{"compound": "diamond (C)", "system": "Al–vacancy pair, charge 0, spin 1/2, about Cs symmetry, nucleus: C with 4 C at 1.53 to 1.54 Å, 5.17 Å from the atom with the most spin, mean of 2 alike", "method": "HSE06", "principal ¹³C hyperfine value (smallest in size) [MHz]": 8.76, "principal ¹³C hyperfine value (middle in size) [MHz]": 9.05, "principal ¹³C hyperfine value (largest in size) [MHz]": 17.7, "core-polarization part of the isotropic ¹³C hyperfine coupling [MHz]": -2.84}
{"compound": "4H-SiC", "space_group": "P63mc, #186", "system": "Rh replacing Si, 4H polytype, charge -2, spin 3/2, on the hexagonal site of Si, about C3v symmetry, nucleus: C with 3 Si at 1.82 Å and 1 Rh at 2.09 Å, 2.09 Å from the atom with the most spin", "method": "HSE06", "principal ¹³C hyperfine value (smallest in size) [MHz]": 2.70, "principal ¹³C hyperfine value (middle in size) [MHz]": 2.70, "principal ¹³C hyperfine value (largest in size) [MHz]": 13.2, "core-polarization part of the isotropic ¹³C hyperfine coupling [MHz]": -4.04}